Within DFT-r2SCAN, Ni3Pd5Se8 in C2/m is found to have an energy of formation of -0.28 eV per atom.

BaGaAlS4 in P4/nbm was studied in r²SCAN+D3(BJ) (remark: doubtful: it includes the strain energy of another functional's geometry), where its energy of formation equals -1.63 eV per atom.